DFT results

Crystal; Symmetry; Case; Functional; Remark; Result
Ni₃CoSiGe₃; Pm; -; vdW-DF-cx; -; calculated E_gap 0.00 eV
ordered Hf₀.₇₅Zr₀.₂₅Se₂; Amm2; -1.5% equibiaxial strain in (001), other strain components zero; PBEsol; -; "total energy per atom referenced to zero strain 7.849 meV per atom; mean in-plane stress (negative in compression) -3.727 GPa"
BiLi₆NaO₆; R3̄m; -; MACE-MPA-0 (machine-learned potential); -; bulk modulus K 87 GPa
ScLaBr₄Cl₂; Pm; -0.75% axial strain in the [001] direction; PET-OMat-S+D3(BJ) (machine-learned potential); -; "total energy per atom referenced to zero strain 1.579 meV per atom; applied uniaxial stress (σ > 0 for tension) 0.039 GPa"
TiSSe; P2/m; -; r²SCAN+rVV10; doubtful; average DOS within approximately ±0.2 eV of the Fermi level 0.131 states/eV per atom
GeSe; -; sheet, +1% biaxial strain in its plane; PBE; -; EA 3.47 eV
cubic ZrCaO₃; -; 1.5 GPa; RPBE; -; calculated E_gap 3.43 eV
ordered Ta₀.₅Nb₀.₅MoAl₆; Pmmm; biaxially strained by +1.5% in the (001) plane; r2SCAN; -; volume 15.6 A^3/atom